DFT results

We ran linear response in PBEsol on La2Pt8As [Amm2] and found that its electron-phonon interaction constant λ is 0.27.

We ran linear response in r2SCAN on Nb₃B₄ [Immm, orthorhombic] and found that its electron-phonon interaction constant λ is 0.35.

We ran linear response in r2SCAN on MgTiNi [P4/nmm] and found that its electron-phonon interaction constant λ is 0.55.

We ran linear response in r2SCAN on NbSi [Cmcm] and found that its electron-phonon interaction constant λ is 0.84.

When Ti3ZnO [Cmcm] is calculated with linear response in r2SCAN, the electron-phonon interaction constant λ is 0.41.

When Y₅SiS₄ [I4/m, tetragonal] is calculated with linear response in r2SCAN, the electron-phonon interaction constant λ is 0.35.

We ran linear response in r2SCAN on Nb7Mo2 [Immm] and found that its electron-phonon interaction constant λ is 1.17.

We ran linear response in r2SCAN on RhYSi [Pnma, orthorhombic] and found that its electron-phonon interaction constant λ is 0.39.

We ran linear response in r2SCAN on Zr₃AlN₂ [P6₃/mmc, hexagonal] and found that its electron-phonon interaction constant λ is 0.47.

We ran linear response in r2SCAN on Y₄As₃ [R3̄m, rhombohedral] and found that its electron-phonon interaction constant λ is 0.24.

We ran linear response in r2SCAN on La3Al2 [Imm2] (spin-orbit: if heavy) and found that its electron-phonon interaction constant λ is 0.61.

We ran linear response in r2SCAN on Y₄P₃Se [I4/mmm, tetragonal] and found that its electron-phonon interaction constant λ is 0.18.